{"compound": "Sn2Si3Ge5", "space_group": "R3m", "method": "GFN1-xTB (tight binding)", "V/N [Å3/atom]": 25}
{"compound": "rhombohedral graphite (C)", "space_group": "R-3m", "system": "(0001) in-plane biaxial strain of -0.75%", "method": "GFN1-xTB (tight binding)", "remark": "without LO-TO splitting", "highest optical phonon frequency at Γ [cm-1]": 1548, "observed": "unstrained C (diamond, Fd-3m): highest zone-centre phonon 1332 cm⁻¹ (single crystal, T2g, Raman)"}
{"compound": "Cu3Ag3Sn2", "space_group": "P4mm", "system": "(001) in-plane biaxial strain of -1.5%", "method": "MACE-MPA-0 (machine-learned potential)", "total energy per atom referenced to zero strain [meV atom⁻¹]": 1.232, "avg. in-plane stress (+ = tension) [GPa]": -0.733}
{"compound": "MgSiAs2", "space_group": "R-3m", "system": "+3% (0001) biaxial strain, out-of-plane dimension fixed", "method": "DFT (PBEsol)", "density of states N(E) averaged over approximately E_F ± 0.2 eV [states/eV per atom]": 0.482, "Fermi velocity averaged over the Fermi surface [10⁵ m/s]": 5.850, "total energy per atom referenced to zero strain [meV atom⁻¹]": 18.91, "avg. in-plane stress (+ = tension) [GPa]": 5.021}
{"compound": "Sc3Ga3AlN7", "space_group": "Cm", "method": "PET-MAD-S 1.6 (machine-learned potential)", "remark": "without LO-TO splitting", "highest optical phonon frequency at Γ [cm-1]": 724}
{"compound": "Fe3Ni3Se8", "space_group": "C2/m", "method": "DFT (r2SCAN)", "remark": "doubtful: it includes the strain energy of another functional's geometry", "heat of formation [eV per atom]": -0.2}
{"compound": "KSrZrNbO6", "space_group": "P42/mmc", "method": "DFT (r2SCAN)", "mass per unit volume [g/cm^3]": 4.977, "avg. NN distance r_NN [Å]": 2.175, "lattice constant a [Å]": 5.768, "unit-cell parameter c [Å]": 8.162}
{"compound": "LiSbS2", "space_group": "I41/amd", "method": "DFT (PBEsol)", "heat of formation [eV per atom]": -0.7}
{"compound": "CdHgSe2", "space_group": "P3m1", "system": "(0001) in-plane biaxial strain of +0.5%", "method": "DFT (PBE)", "theoretical band gap [eV]": 0.0}
{"compound": "Sr2ZnBi2", "space_group": "Ibam", "system": "[001] axis strained by +2.4%, remaining dimensions unchanged", "method": "PBE+D3", "remark": "doubtful", "density of states N(E) averaged over approximately E_F ± 0.2 eV [states/eV per atom]": 0.100}
{"compound": "WMoS3Se", "space_group": "Cm", "system": "+1.5% (100) biaxial strain, out-of-plane dimension fixed", "method": "r²SCAN+D3(BJ)", "remark": "doubtful", "CBM effective mass [mₑ]": 0.55}
{"compound": "Na5AuO2S", "space_group": "P4/mmm", "system": "-2.4% biaxial strain in the (001) plane", "method": "PET-OMAD-S (machine-learned potential)", "total energy per atom referenced to zero strain [meV atom⁻¹]": 5.367, "avg. in-plane stress (+ = tension) [GPa]": -1.930}
{"compound": "MgCu4Sn", "space_group": "F-43m", "method": "optB88-vdW", "remark": "doubtful", "density of states N(E) averaged over approximately E_F ± 0.2 eV [states/eV per atom]": 0.147}
{"compound": "2H-GaSb", "method": "PET-OMat-S (machine-learned potential)", "heat of formation [eV per atom]": -0.1, "observed": "GaSb (F-43m): formation enthalpy -43.9 kJ/mol, or -0.227 eV/atom (298 K)"}
{"compound": "BaCuP", "space_group": "P63/mmc", "method": "PET-OMAD-S (machine-learned potential)", "heat of formation [eV per atom]": -0.8}
{"compound": "Sn2SiGeO8", "space_group": "Immm", "system": "(001) in-plane biaxial strain of +3%", "method": "DFT (PBE)", "first-shell Ge bond distance (max.) [Å]": 2.033, "lattice strain Δd/d_0 of the (001) planes [%]": -0.655}
{"compound": "Ge3Si3N8", "space_group": "P-6", "method": "rSCAN", "remark": "doubtful", "harmonic average of the effective mass of holes over crystal directions [mₑ]": 5.623}
{"compound": "ZrTi3N4", "space_group": "C2/m", "system": "uniaxial [001] strain of -1.5%", "method": "WC", "V/N [Å3/atom]": 10}
{"compound": "AlGaP2", "space_group": "P3m1", "method": "DFT (PBE)", "V/N [Å3/atom]": 21}
{"compound": "TaNbGe2", "space_group": "R-3m", "method": "DFT (PBE)", "density of states N(E) averaged over approximately E_F ± 0.2 eV [states/eV per atom]": 0.678, "Fermi velocity averaged over the Fermi surface [10⁵ m/s]": 4.491, "ħω_p (directional average) [eV]": 4.780, "basal-plane Drude plasma energy ħω_p [eV]": 4.910, "unscreened plasma frequency along c [eV]": 4.511, "directionally averaged resistivity–mean free path product [10⁻¹⁶ Ω m²]": 11.27}
{"compound": "GeHf3O8", "space_group": "C2", "method": "DFT (PBEsol)", "remark": "doubtful", "heat of formation [eV per atom]": -2.8}
{"compound": "La4Sb2O3", "space_group": "P-6m2", "method": "SevenNet-0 (machine-learned potential)", "V/N [Å3/atom]": 25}
{"compound": "LiZnP", "space_group": "F-43m", "system": "+2% (001) biaxial strain, out-of-plane dimension fixed", "method": "GW (G₀W₀@PBE)", "theoretical band gap [eV]": 1.7, "observed": "unstrained LiZnP (F-43m): band gap 2.04 eV (direct)"}
{"compound": "ScTaO4", "space_group": "Pc", "method": "DFT (PBEsol)", "lattice constant a [Å]": 5.011, "cell length b [Å]": 5.074, "unit-cell parameter c [Å]": 5.141, "mass per unit volume [g/cm^3]": 7.464, "avg. NN distance r_NN [Å]": 1.998, "angle β between the conventional lattice vectors a and c [°]": 99.28}